- trigonal Ba2PbTe3 in #164: PET-OMat-S (machine-learned potential) bulk modulus 31 GPa
- Cd3Zn3S2Se4 in P3m1: Stillinger-Weber (force field) bulk modulus 64 GPa
- orthorhombic SrAgAs in #71: PET-MAD-S 1.6 (machine-learned potential) bulk modulus 50 GPa
- tetragonal TiNb2Cd in #131: PBEsol bulk modulus 151 GPa
- orthorhombic Mg3ZnO4 in #65, on the lattice of Mg3MnO4: r²SCAN bulk modulus 151 GPa
- tetragonal Mg3TaAu4 in #123: r²SCAN bulk modulus 113 GPa
- trigonal NbZrInC in #164: PBEsol bulk modulus 150 GPa
- tetragonal AlB4N5 in #82: GFN1-xTB (tight binding) bulk modulus 298 GPa
- monoclinic In2AlP2As in #8: PBEsol bulk modulus 69 GPa
- orthorhombic ScPb in #62: PBEsol bulk modulus 68 GPa
- monoclinic Ta3NbRu2 in #12: PBEsol bulk modulus 247 GPa
- orthorhombic AgCoNi2 in #44: PET-OMat-S (machine-learned potential) bulk modulus 160 GPa